At the rev-vdW-DF2 level, SiCl$_4$ on Si-terminated tetragonal WSi$_2$(112) with 6.4 preadsorbed Br atoms per nm² (periodic surface cell of 1.24 square nanometres) (remark: the surface itself rearranges; the layer rearranges into a lower form than its reference; the layer has a lower arrangement that the search missed) shows a maximum Cl-Si bond length within the adsorbate of 2.04 angstrom.